First-principles data

We ran DFT (LDA) on GaTa in No. 65 and found that its density of states within about 0.2 eV of the Fermi level is 0.378 states/eV per atom and its mean Fermi velocity is 5.831 10⁵ m/s.

When MoWO5 in No. 38 is calculated with r2SCAN+rVV10, the density of states within about 0.2 eV of the Fermi level is 0.283 states/eV per atom.

We ran DFT-PBEsol on HfTiW2Mo2 in No. 44 (+2% biaxial strain parallel to (001), zero out-of-plane strain) and found that its density of states within about 0.2 eV of the Fermi level is 0.503 states/eV per atom, its energy relative to the unstrained cell is 18.84 meV/atom and its mean in-plane stress, positive in tension is 8.968 GPa.

We ran DFT-r2SCAN on RuCuAl2 in No. 67 (under uniaxial strain of +1.2% in the [100] direction) and found that its density of states within about 0.2 eV of the Fermi level is 0.477 states/eV per atom, its energy relative to the unstrained cell is 1.948 meV/atom and its uniaxial stress, positive in tension is 3.745 GPa.

We ran DFT-PBEsol on a two-dimensional crystal of HfTaS2Te2 (biaxial strain ε∥ = +1%) and found that its density of states within about 0.2 eV of the Fermi level is 0.514 states/eV per atom, its energy relative to the unstrained cell is 1.337 meV/atom and its mean in-plane stress, positive in tension is 0.775 N/m.

We ran DFT-PBEsol on NbMoN2 in Imm2 (+1.5% biaxial strain in the (001) plane) and found that its density of states within about 0.2 eV of the Fermi level is 0.362 states/eV per atom, its energy relative to the unstrained cell is 10.73 meV/atom and its mean in-plane stress, positive in tension is 11.13 GPa.

We ran DFT-PBEsol on Co2GaAl in P4/mmm (+1.6% biaxial strain in the (100) plane, other dimensions held) and found that its density of states within about 0.2 eV of the Fermi level is 0.539 states/eV per atom, its mean Fermi velocity is 2.546 10⁵ m/s, its energy relative to the unstrained cell is 7.884 meV/atom and its mean in-plane stress, positive in tension is 6.442 GPa.

When Sc2MoN2O2 in No. 187 (pressurized to 2.5 GPa) is calculated with DFT-r2SCAN, the density of states within about 0.2 eV of the Fermi level is 0.178 states/eV per atom and the largest spin moment on one atom is 0.452 μB.

We ran DFT-PBEsol on IrAgCd4Al2 in No. 160 and found that its density of states within about 0.2 eV of the Fermi level is 0.370 states/eV per atom.

We ran r2SCAN+rVV10 on ThSbTe in No. 129 ((001)-plane biaxial strain: +1%) and found that its density of states within about 0.2 eV of the Fermi level is 0.388 states/eV per atom.

We ran DFT-r2SCAN on tantalum phosphide in No. 187 and found that its density of states within about 0.2 eV of the Fermi level is 0.140 states/eV per atom.

We ran DFT-PBEsol on MnCo in No. 187 and found that its density of states within about 0.2 eV of the Fermi level is 1.283 states/eV per atom and its mean Fermi velocity is 3.202 10⁵ m/s.

We ran DFT-PBEsol on MoCrB8 in No. 12 (pressurized to 6 GPa) and found that its density of states within about 0.2 eV of the Fermi level is 0.097 states/eV per atom.

We ran PBE+D3(BJ) on SnWS4 in No. 8 and found that its density of states within about 0.2 eV of the Fermi level is 0.321 states/eV per atom.

When PtCoB2 in No. 11 is calculated with SCAN, the density of states within about 0.2 eV of the Fermi level is 0.494 states/eV per atom.

We ran DFT-PBE on rock-salt lanthanum antimonide ((001)-plane biaxial strain: +0.5%) (remark: doubtful) and found that its density of states within about 0.2 eV of the Fermi level is 0.134 states/eV per atom.